Computed values

PET-MAD-S 1.6 (machine-learned potential) predicts that Si substituting for P (site 3 of 3) in Ga6Al2N5P3 (space group Cm) (1 in 6) has a substitution energy of 2.3 eV. DFT-HSE06 gives Ir1 P1 Zr2 (space group #11) a calculated band gap of 0.0 eV. optPBE-vdW gives a (110) film of Ru2AuAl3 (about 11 Å thick (on the ordered crystal's own axes), with Mg for the outermost Al) a work function of 4.3 eV. DFT-PBEsol gives yttrium at the zinc position (Y_Zn) (site 4 of 4) in Cd3 O7 Zn4 (space group #8) (1-in-8 replacement) (remark: doubtful: it relaxed to a cell whose proportions differ from the given one's by over 8%) a calculated gap between filled and empty levels of 0.000 eV.